Computed values

PtCoF6 [R-3, No. 148] was studied in r2SCAN+rVV10, where its total magnetic moment per atom equals 0.38 μB per atom. MoMnN2 [P63/mmc, No. 194] was studied in optB88-vdW+SOC (remark: not the ground state), where its total magnetic moment per atom equals 1.23 μB per atom. Within GGA-PBEsol, GaMnIr2 [P4/mmm, No. 123] (lattice fixed to that of Ir2ZnGa) is found to have a total magnetic moment per atom of 1.04 μB per atom. Within HSE, CoNiCu [P3m1] is found to have a total magnetic moment per atom of 0.93 μB per atom. Within r2SCAN-L, Ru2MnHf [P4/mmm, No. 123] (lattice fixed to that of NbMnRu2) is found to have a total magnetic moment per atom of 0.84 μB per atom. ScFe2MoN [P4/mmm, No. 123] (lattice fixed to that of MoFe2GaN) was studied in HSE, where its total magnetic moment per atom equals 0.85 μB per atom. Within rVV10+U, CrRbS2 [R3m, No. 160] is found to have a total magnetic moment per atom of 0.75 μB per atom. RhZnF6 [R-3, No. 148] was studied in r2SCAN+rVV10, where its total magnetic moment per atom equals 0.12 μB per atom. Zn4TiZr [F-43m, No. 216] ((001) in-plane biaxial strain of +2.25%) was studied in r²SCAN, where its total magnetic moment per atom equals 0.43 μB per atom. Within HSE, Ir5Fe [Cmmm, No. 65] (uniaxially strained by -1.2% along [100]) is found to have a total magnetic moment per atom of 0.00 μB per atom. MnNiIrSn [Pmmm] was studied in PBEsol+SOC, where its total magnetic moment per atom equals 1.01 μB per atom. IrCr7 [I4/mmm, No. 139] was studied in mBEEF (remark: doubtful), where its total magnetic moment per atom equals 0.39 μB per atom.